First-principles data

Formula  Space group  Case  Method  Remark  Result
Ba2LaRuO6  R-3  -  LDA (VWN)  not the ground state  total magnetic moment per atom 0.29 μB/atom
CB$_{4}$Cl$_{6}$O  R3m  at 1.5 GPa  HSE06+D3(BJ)  -  minimum optical phonon frequency ω$_{min}$ at the Γ point (imaginary modes negative) 37.75 cm⁻¹